| Formula | System | Functional | (+2/+1) charge transition level above the VBM [eV] | (+2/+1) charge transition level below the CBM [eV] |
|---|---|---|---|---|
| kieserite (MgSO4·H2O) | V_Mg center | HSE06 hybrid DFT | 0.27 | 7.40 |